We ran HSE06 on r2SCAN geometries on a Zn atom (bonded to 4 O at 1.89 to 2.03 Å) in InGaZnO4 (amorphous, low density, 5.53 g/cm³) (quenched, defect-free, sample ID 3) (remark: such values missed their lab check; a learned potential made the glass) and found that its C_Q (e²qQ/h) of ⁶⁷Zn is -20.7 MHz.